- SrCd3O4 (Pm-3m), on the lattice of Cd3HgO4: PBEsol (remark: without LO-TO splitting) top zone-centre optical mode 472 cm-1
- Ba2Au3Ga (Pmm2, No. 25): MACE-MPA-0 (machine-learned potential) (remark: without LO-TO splitting) top zone-centre optical mode 150 cm-1